Simulation summary

formula & case & theory & TS bond distance of the Br–Br bond cleaved in the reaction [Å] \\
\hline
dimerized Si(100)-(2×1) with one terminal Si-H bond per dimer atom & etch step Br2(g) → Br (on a further Si and a further Si) + Br (on a further Si), with the surface's Si-Si parted (the first reaction of Br2 near the Si-Si back bond of (*Si)2SiBr2; once the site has reacted with 1 HBr), 1.18 nm² slab model & r2SCAN+rVV10 & 2.55 \\